Computed values

## ZnSnO3 in non-crystalline form, reaction Sn-O + H2 → Sn-H + H-O of one molecule with one Sn-O bond, one representative 2.18 Å bond, the attacked tin having 6 O neighbours and the leaving O having 1 Zn and 2 Sn neighbours at 96° and 118° from the bond, in the reacted configuration
r²SCAN+rVV10 results
remark: a learned potential made the glass; reducing the cations instead may be far more favourable; the molecule falls apart with no barrier
separation between the Sn under attack and the departing O: 3.41 Å
Sn–H distance (attacked atom to the molecule's attacking atom): 1.66 Å
H(attacking)–H(transferred) distance: 2.92 Å
d(O_leaving–H_transferred): 0.99 Å